Computed values

With PBE+D3(BJ), we obtain for Ge substituting for Ga in β-GaSe (P63/mmc) (1 in 16) an a of 3.790 Å, a c-axis length of 15.95 Å, a mean distance between the dopant and its 4 nearest neighbours of 2.546 Å and an atomic volume change ΔΩ/Ω0 of 0.402 %.
With GGA-PBE, we obtain for In2PAs (R3m) an a of 4.294 Å and a c-axis length of 21.05 Å.
When ScP (Fm-3m) is measured, the density is 3.364 g/cm³ (X-ray). Calculations on ScP (P63/mmc) with GGA-PBEsol yield an a of 3.695 Å, a c-axis length of 12.48 Å, a ρ of 3.419 g/cm3, a mean nearest-neighbour distance of 2.629 Å and a shortest interatomic distance of 2.616 Å.
With GGA-PBEsol, we obtain for N incorporated on the C sublattice (next to 4 Si) in HfSiC₂ (P3m1) (6.25% N-doped) an a of 3.290 Å, a c-axis length of 10.99 Å, a mean distance between the dopant and its 4 nearest neighbours of 1.999 Å and an atomic volume change ΔΩ/Ω0 of -0.550 %.
With GGA-PBE, we obtain for Zn substituting for Ga in CuPt-ordered InGaP2 (R3m) (14.3% Zn) an a of 4.036 Å, a c-axis length of 20.00 Å, a mean distance between the dopant and its 4 nearest neighbours of 2.424 Å and an atomic volume change ΔΩ/Ω0 of -0.466 %.
Calculations on In incorporated on the Cd sublattice (site 2 of 2) in Cd₂SeSO₈ (Pm) (site fraction 1/4) with GGA-PBE yield an a of 4.995 Å, a b-axis lattice constant of 6.668 Å, a c-axis length of 5.000 Å, a mean distance between the dopant and its 6 nearest neighbours of 2.288 Å and an atomic volume change ΔΩ/Ω0 of 0.663 %.
Calculations on CdNiSe2 (R3m) with GGA-PBE yield an a of 4.070 Å, a c-axis length of 20.09 Å, a ρ of 5.690 g/cm3, a mean nearest-neighbour distance of 2.435 Å and a shortest interatomic distance of 2.352 Å.
With GGA-PBEsol, we obtain for HfNb₂CN₂ (P3̄m1) an a of 3.143 Å and a c-axis length of 7.707 Å.
Measurements on FeI2 (P-3m1) find a = 4.04, c = 6.75 Å (CdI2 type) and a density of 5.31 g/cm³ (given as specific gravity). Calculations on iron(II) iodide (P3̄m1) with rev-vdW-DF2 yield an a of 3.962 Å, a c-axis length of 6.700 Å, a ρ of 5.645 g/cm3, a mean nearest-neighbour distance of 2.803 Å and a mean interlayer distance of 6.700 Å.
Calculations on Bi₂Sb₂STe₅ (Pm) with r2SCAN+D3(BJ) yield an a of 7.408 Å, a b-axis lattice constant of 4.282 Å and a c-axis length of 10.63 Å.
Calculations on Al incorporated on the Ge sublattice in hafnium germanate (I4₁/a) (site fraction 1/4) with GGA-PBE yield an a of 4.905 Å, a c-axis length of 10.60 Å, a mean distance between the dopant and its 4 nearest neighbours of 1.814 Å and an atomic volume change ΔΩ/Ω0 of -0.215 %.
Experimentally, Ge3N4 (P31c) has a = 8.196, c = 5.93 Å (α). Calculations on alpha-germanium nitride with GGA-PBEsol yield an a of 8.230 Å and a c-axis length of 5.951 Å.